DFT (PBE) predicts that Ga3InP4 (R3m, #160) has a lattice parameter a of 3.972 Å and a cell length c of 39.05 Å.

DFT (PBE) gives Na2Te (Pnma, #62) a lattice parameter a of 7.951 Å, a lattice parameter b of 4.802 Å, a cell length c of 9.389 Å, a density ρ of 3.216 g/cm³, a nearest-neighbor distance averaged over all atoms of 3.122 Å and a closest atom–atom distance of 3.070 Å. Measurements on Na2Te (Fm-3m) find a density of 2.9 g/cm³.